First-principles data

SrCuIn2Sn [I4mm]
functional: HSE06 hybrid DFT
average DOS within approximately ±0.2 eV of the Fermi level: 0.212 states/eV per atom

ScPdGa [P-6m2]
functional: BEEF-vdW
average DOS within approximately ±0.2 eV of the Fermi level: 0.617 states/eV per atom
Fermi velocity averaged over the Fermi surface: 4.233 10⁵ m/s
direction-averaged Drude plasma frequency: 4.322 eV
ab-plane unscreened plasma frequency: 3.912 eV
Drude plasma energy ħω_p along the c axis: 5.042 eV
directionally averaged resistivity–mean free path product: 13.23 10⁻¹⁶ Ω m²

MnFe2Ga [Fm-3m]
functional: r2SCAN meta-GGA
remark: not the ground state; doubtful
lowest zone-center optical phonon frequency (negative if imaginary): 169.5 cm⁻¹

IrPd3 [Pm-3m]
functional: vdW-DF-cx
ΔEf: 0.1 eV/atom

Ga2SSe2 [Imm2]
functional: DD-PBE0
calculated minimum direct band gap: 2.489 eV

PdPt2Te3Se3 [R3]
functional: vdW-DF-cx
remark: doubtful: it includes the strain energy of another functional's geometry
ΔEf: -0.3 eV/atom

InAl3P2Bi2 [Cmm2]
functional: HSE06 hybrid DFT
calculated minimum direct band gap: 0.502 eV

Sn4GeSi3 [Cm]
functional: GFN1-xTB (tight binding)
bulk modulus: 65 GPa